First-principles data

compound; symmetry; case; functional; remark; result
Al4PSb3; R3m, rhombohedral; -; BLYP; -; computed lowest direct bandgap 0.277 eV
Hf5MnRh4; P4/mmm, tetragonal; -; PBEsol; doubtful; N(E) within ~0.2 eV of E_F 0.744 states/eV per atom
IrPd3Ge2Si2; P4mm, tetragonal; -; LDA; doubtful: it includes the strain energy of another functional's geometry; ΔE_f -0.51 eV atom⁻¹
Ti2PtNiSi2; R3m, rhombohedral; uniaxial strain ∥ [11-20]: +2.4%, transverse dimensions constant; r2SCAN; -; "onset of the high-absorption region (α ≥ 10/μm) 1.565 eV; reflectivity at 589 nm 55.42 %; RI at 589 nm 5.740; k (589 nm) 2.464; RI at 193 nm 1.909; k (193 nm) 2.492"
Sc2Si4O11; P-1; at 1.5 GPa; r2SCAN+D3(BJ); -; "maximum distance from O to its first-shell neighbors 1.814 angstrom; relative change in volume ΔV/V_0 -2.447 %"
Co2WSi3; P-4m2, tetragonal; -; PBEsol; -; B_0 216 GPa
Pb4Sn3S2Te5; Cm, monoclinic; -; optB88-vdW; -; computed lowest direct bandgap 0.273 eV
Ag7Cu3; C2/m, monoclinic; -; HSE06; -; N(E) within ~0.2 eV of E_F 0.228 states/eV per atom
AgNCO; R3m, rhombohedral; using the NaNCO cell parameters; mBJ; -; m_e* 0.70 m_0
Zn7Se6Te; R3m; -; PBEsol; -; ΔE_f -0.61 eV atom⁻¹
V4CrCo3; P4/mmm, tetragonal; ε_biax = +1% in the (001) plane; PBEsol; -; "a-axis lattice constant 2.895 angstrom; lattice constant c 11.24 angstrom; crystal density 7.622 g/cm3; nearest-neighbor distance averaged over all atoms 2.475 angstrom; shortest V–neighbor distance in the first coordination shell 2.468 angstrom; maximum distance from V to its first-shell neighbors 2.895 angstrom"
PtCo2Pd; P3m1, trigonal; -; EAM (force field); -; "polycrystalline shear modulus in the Voigt-Reuss-Hill approximation 63.42 GPa; Young's modulus E in the Hill approximation 173.4 GPa; elastic stiffness constant C11 315.0 GPa; elastic stiffness constant C12 195.7 GPa; elastic stiffness constant C13 156.1 GPa; elastic stiffness constant C33 319.0 GPa"